DFT results

AM05 predicts that monoclinic Ti2CSi(100) surface (space group No. 11) (t_film = 4.7 Å) (remark: doubtful: it includes the strain energy of another functional's geometry) has an E_surf of 1.62 J/m². revPBE gives monoclinic TiNbSiGe(010) surface (space group No. 8) (t_film = 9.1 Å) (remark: doubtful: it includes the strain energy of another functional's geometry) an E_surf of 1.53 J/m². DFT (PBEsol) predicts that As incorporated on the S sublattice (site 3 of 3) in trigonal ordered CdS0.75Se0.25 (space group No. 156) (1/12 substitution) has a lattice parameter along the a axis of 4.169 angstrom, a c-axis length of 13.74 angstrom, a ⟨d⟩ from the doped site to its 4 NNs of 2.577 angstrom and a relative change in volume per atom of 0.617 %. PET-MAD-S 1.6 (machine-learned potential) gives Zr substituting for Ti in Hf3TiAl2C2 (space group P3m1) (1 in 4) a substitution energy of -0.06 eV.